Simulation summary

compound	symmetry	system	theory	remark	result
CaPtAuAl2	P4/nmm	neutral Ca-on-Au antisite, 30-atom cell	r2SCAN+SOC	-	DOS within ~0.4 eV of EF 0.467 states/eV per atom
Ir₃Rh	-	(111)-oriented slab, ~9 Å thick	HISS	doubtful	workfunction 5.4 eV
Ga₂TeS	No. 12	-	DFT (LDA)	doubtful: it includes the strain energy of another functional's geometry	formation energy -0.5 eV/atom
BaAu2GeSn	P4/nmm	neutral Ba vacancy, 30-atom cell	DFT (r2SCAN)	-	DOS within ~0.4 eV of EF 0.447 states/eV per atom
LaYRhCu(110) surface	No. 216	12.3-Å-thick slab	DFT (r2SCAN)	-	surface formation energy 0.9 J m-2
WSi₂C₃(010) surface	No. 44	19.1-Å-thick slab	BLYP	-	workfunction 5.0 eV
VMo₃(110) surface	No. 225	8.7-Å-thick slab	r2SCAN+SOC	-	surface formation energy 3.0 J m-2
HfRuSi(100) surface	No. 62	15.9-Å-thick slab	DFT (PBEsol)	-	DOS within ~0.2 eV of EF 0.611 states/eV per atom
Zr₂TiGaC	No. 63	-	hybrid DFT (HSE06)	-	DOS within ~0.4 eV of EF 0.541 states/eV per atom; energy of mixing ΔE_mix (reference states: Ti₃GaC and Zr₃GaC, both in space group Cmcm) 55.20 meV atom⁻¹
AgCu₅Zn₄(101) surface	No. 123	5.7-Å-thick slab	DFT (PBEsol)	doubtful: the k-mesh, or the interpolation on it, may be too coarse	DOS within ~0.2 eV of EF 0.354 states/eV per atom
Pt3AuZn4	P4/mmm	(110) surface, 4.0 Å film	hybrid DFT (HSE06)	doubtful: it includes the strain energy of another functional's geometry	surface formation energy 1.5 J m-2
Cd₃Zn₅Te₈	No. 25	neutral tellurium vacancy (site 5 of 6), simulation box of 32 atoms	DD-RSH-CAM	-	calculated largest eigenvalue gap in the neighborhood of the Fermi level 2.253 eV; calculated highest occupied to lowest unoccupied eigenvalue gap 2.253 eV